Computed values

Ag$_2$FeSiS$_4$ in Pc, #7; r2SCAN and HSE06; stiffness coefficient c$_{46}$: -1.1 GPa
Sr2Ti6O11N2 in Cm; DFT (r2SCAN); stiffness coefficient c$_{11}$: 181 GPa; stiffness coefficient c$_{12}$: 114 GPa; stiffness coefficient c$_{13}$: 86.8 GPa; stiffness coefficient c$_{22}$: 307 GPa; stiffness coefficient c$_{23}$: 108 GPa; stiffness coefficient c$_{33}$: 246 GPa
Ag$_2$GeS$_3$ in Cc, #9; DFT (r2SCAN); stiffness coefficient c$_{44}$: 13.6 GPa; stiffness coefficient c$_{55}$: 12.0 GPa; stiffness coefficient c$_{66}$: 11.6 GPa; stiffness coefficient c$_{15}$: 7.7 GPa; stiffness coefficient c$_{25}$: -7.6 GPa; stiffness coefficient c$_{35}$: -1.2 GPa
Cu$_2$GaAlSe$_4$ in I-42m, #121; DFT (r2SCAN); stiffness coefficient c$_{11}$: 97.8 GPa; stiffness coefficient c$_{12}$: 60.9 GPa; stiffness coefficient c$_{13}$: 58.0 GPa; stiffness coefficient c$_{33}$: 97.7 GPa; stiffness coefficient c$_{44}$: 42.2 GPa; stiffness coefficient c$_{66}$: 44.6 GPa
BaCaSn$_2$O$_6$ in Pmn2$_1$, #31; DFT (r2SCAN); stiffness coefficient c$_{11}$: 273 GPa; stiffness coefficient c$_{12}$: 95.7 GPa; stiffness coefficient c$_{13}$: 103 GPa; stiffness coefficient c$_{22}$: 279 GPa; stiffness coefficient c$_{23}$: 96.6 GPa; stiffness coefficient c$_{33}$: 270 GPa
Mg$_2$HgZn$_2$Se$_5$ in I-4m2, #119; r2SCAN+rVV10 and r2SCAN; stiffness coefficient c$_{11}$: 90.7 GPa; stiffness coefficient c$_{12}$: 31.3 GPa; stiffness coefficient c$_{13}$: 49.9 GPa; stiffness coefficient c$_{33}$: 75.0 GPa; stiffness coefficient c$_{44}$: 26.8 GPa; stiffness coefficient c$_{66}$: 11.2 GPa
ZnIn2Se4 in I-4; r2SCAN+rVV10 and r2SCAN; stiffness coefficient c$_{11}$: 53.5 GPa; stiffness coefficient c$_{12}$: 32.9 GPa; stiffness coefficient c$_{13}$: 29.8 GPa; stiffness coefficient c$_{33}$: 54.7 GPa; stiffness coefficient c$_{44}$: 27.7 GPa; stiffness coefficient c$_{66}$: 31.8 GPa
TaMo$_2$O$_8$ in Cm, #8; r2SCAN+U and HSE06; stiffness coefficient c$_{11}$: 145 GPa; stiffness coefficient c$_{12}$: 42.4 GPa; stiffness coefficient c$_{13}$: 30.5 GPa; stiffness coefficient c$_{22}$: 115 GPa; stiffness coefficient c$_{23}$: 9.8 GPa; stiffness coefficient c$_{33}$: 28.0 GPa
BeCdSn$_2$As$_4$ in I-4, #82; r2SCAN+rVV10 and r2SCAN; stiffness coefficient c$_{11}$: 92.6 GPa; stiffness coefficient c$_{12}$: 48.7 GPa; stiffness coefficient c$_{13}$: 48.4 GPa; stiffness coefficient c$_{33}$: 97.8 GPa; stiffness coefficient c$_{44}$: 44.1 GPa; stiffness coefficient c$_{66}$: 44.7 GPa
Ba$_2$YScS$_5$ in Cmc2$_1$, #36; r2SCAN+rVV10 and r2SCAN; stiffness coefficient c$_{11}$: 93.7 GPa; stiffness coefficient c$_{12}$: 36.6 GPa; stiffness coefficient c$_{13}$: 38.4 GPa; stiffness coefficient c$_{22}$: 122 GPa; stiffness coefficient c$_{23}$: 34.7 GPa; stiffness coefficient c$_{33}$: 63.2 GPa
γ-MnSe; r2SCAN and HSE06; stiffness coefficient c$_{11}$: 70.9 GPa; stiffness coefficient c$_{12}$: 42.8 GPa; stiffness coefficient c$_{13}$: 40.3 GPa; stiffness coefficient c$_{33}$: 82.8 GPa; stiffness coefficient c$_{44}$: 12.5 GPa
Co$_3$MnSe$_4$ in P-43m, #215; r2SCAN+U and PBEsol+U; stiffness coefficient c$_{11}$: 57.5 GPa; stiffness coefficient c$_{12}$: 18.4 GPa; stiffness coefficient c$_{44}$: 21.3 GPa